FeAu2Rh (I-4m2), at p = 4 GPa; DFT (PBEsol); D(E) averaged from about 0.2 eV below to about 0.2 eV above EF 0.635 states/eV per atom; avg. Fermi velocity vF 4.037 10⁵ m/s; spin polarization ratio near the Fermi energy -35.79 %; largest on-site spin moment 3.155 Bohr magnetons
TiSe2 (P63mc); rVV10; D(E) averaged from about 0.2 eV below to about 0.2 eV above EF 0.356 states/eV per atom